First-principles data

HfPtS4 (space group P2/m), +1.5% biaxial strain in the (100) plane, other dimensions held by PBE+D3(BJ) → average nearest-neighbor distance 2.453 Å, shortest Pt nearest-neighbour distance 2.428 Å, maximum first-shell bond length around platinum 2.445 Å
wurtzite CdSe (space group P63mc), on the lattice of CdS by DFT-PBE → average nearest-neighbor distance 2.568 Å, average nearest-neighbor distance at the 4-coordinate Se site 2.569 Å
α-cristobalite-like CO2 (space group P41212), +1.5% uniaxial strain along [001], other dimensions held by DFT-PBE → average nearest-neighbor distance 1.383 Å, shortest C nearest-neighbour distance 1.383 Å, maximum first-shell bond length around carbon 1.432 Å
Mo₂S₃Se (space group C2/m), +1.6% biaxial strain parallel to (100), zero out-of-plane strain by PBE+D3(BJ) → average nearest-neighbor distance 2.430 Å, shortest S nearest-neighbour distance 2.406 Å, maximum first-shell bond length around sulfur 2.416 Å
MoFeP (space group Pnma), +1.5% uniaxial strain along [001], other dimensions held by DFT-PBEsol → average nearest-neighbor distance 2.281 Å, shortest P nearest-neighbour distance 2.202 Å, maximum first-shell bond length around phosphorus 2.582 Å
MgO₄Sn₃, free-standing 2D crystal by DFT-PBEsol → average nearest-neighbor distance 2.090 Å, distance between the outermost atomic planes 2.368 Å, cell parameter a 3.899 Å, average nearest-neighbor distance at the 4-coordinate Mg site 1.990 Å
Co₂Fe₃Pt (space group P3̄m1), keeping the Fe₃Co₂Ni lattice by DFT-PBE → average nearest-neighbor distance 2.402 Å, average nearest-neighbor distance at the 8-coordinate Pt site 2.523 Å
YSc2In2N5 (space group Imm2), +2% biaxial strain in the (001) plane, other dimensions held by DFT-r2SCAN → average nearest-neighbor distance 2.310 Å, shortest Sc nearest-neighbour distance 2.287 Å, maximum first-shell bond length around scandium 2.388 Å
Ge₃Si₂Sn (space group Imm2), +1% strain along the [001] axis, no transverse cell relaxation by DFT-r2SCAN → average nearest-neighbor distance 2.440 Å, shortest Sn nearest-neighbour distance 2.605 Å, maximum first-shell bond length around tin 2.653 Å
MoS₂Se₂W (space group P3m1), +4.5% biaxial strain parallel to (0001), zero out-of-plane strain by PBE+D3(BJ) → average nearest-neighbor distance 2.483 Å, shortest Se nearest-neighbour distance 2.557 Å, maximum first-shell bond length around selenium 2.562 Å
Ag₃BO₃ (space group R3̄c), +1.5% biaxial strain parallel to (0001), zero out-of-plane strain by DFT-PBE → average nearest-neighbor distance 1.729 Å, shortest Ag nearest-neighbour distance 2.174 Å, maximum first-shell bond length around silver 2.174 Å
VMoSe2Te2 (space group P3m1), on the lattice of WMoSe2Te2 by rev-vdW-DF2 → average nearest-neighbor distance 2.584 Å, average nearest-neighbor distance at the 6-coordinate V site 2.594 Å
Se₂Ti, free-standing 2D crystal, isotropic in-plane strain of +1% by DFT-PBE → average nearest-neighbor distance 2.572 Å, distance between the outermost atomic planes 3.071 Å, shortest Ti nearest-neighbour distance 2.572 Å, maximum first-shell bond length around titanium 2.572 Å
Co₇Cu (space group P4/mmm), -1.5% biaxial strain parallel to (001), zero out-of-plane strain by DFT-PBE → average nearest-neighbor distance 2.449 Å, shortest Co nearest-neighbour distance 2.444 Å, maximum first-shell bond length around cobalt 2.544 Å
As₃Ga₄P (space group I4̄2m), -4.5% biaxial strain parallel to (001), zero out-of-plane strain by DFT-PBE → average nearest-neighbor distance 2.359 Å, shortest P nearest-neighbour distance 2.330 Å, maximum first-shell bond length around phosphorus 2.330 Å
Zn5STe4 (space group R3m), +2.4% biaxial strain in the (0001) plane, other dimensions held by DFT-PBEsol → average nearest-neighbor distance 2.571 Å, shortest Te nearest-neighbour distance 2.640 Å, maximum first-shell bond length around tellurium 2.647 Å
LiBiTi2O6 (space group R3), +2% biaxial strain in the (0001) plane, other dimensions held by DFT-r2SCAN → average nearest-neighbor distance 1.929 Å, maximum first-shell bond length around bismuth 2.481 Å
CsCu2Br3 (space group Cmcm), on the lattice of CsCu2I3 by DFT-PBEsol → average nearest-neighbor distance 2.667 Å, average Br-site bond length (first coordination sphere) 2.480 Å
HfO₈Si₃ (space group C2/m), keeping the GeSi₃O₈ lattice by DFT-PBEsol → average nearest-neighbor distance 1.768 Å, average nearest-neighbor distance at the 6-coordinate Hf site 1.989 Å
CrFePtPd (space group Pmm2), +1.12% shear strain between [001] and [010] by DFT-PBEsol → average nearest-neighbor distance 2.643 Å, shortest Fe nearest-neighbour distance 2.643 Å, maximum first-shell bond length around iron 2.698 Å
Al₂SSe (space group P6̄m2), +2.4% biaxial strain parallel to (0001), zero out-of-plane strain by PBE+D3(BJ) → average nearest-neighbor distance 2.408 Å, shortest Al nearest-neighbour distance 2.365 Å, maximum first-shell bond length around aluminum 2.571 Å
HfO₈Ti₂V (space group Cmmm), +1.6% biaxial strain parallel to (010), zero out-of-plane strain by DFT (LDA) → average nearest-neighbor distance 1.944 Å, shortest V nearest-neighbour distance 1.909 Å, maximum first-shell bond length around vanadium 1.964 Å
Cu3Sb (space group Pmmn), on the lattice of Ni3Sb by DFT-PBEsol → average nearest-neighbor distance 2.501 Å, average nearest-neighbor distance at the 12-coordinate Cu site 2.596 Å
CoHfO₃ (space group R3c), keeping the MnHfO₃ lattice by DFT-PBE (remark: doubtful: the run may have ended in a false, metastable or unconverged electronic or spin state) → average nearest-neighbor distance 2.090 Å, average nearest-neighbor distance at the 3-coordinate Co site 2.145 Å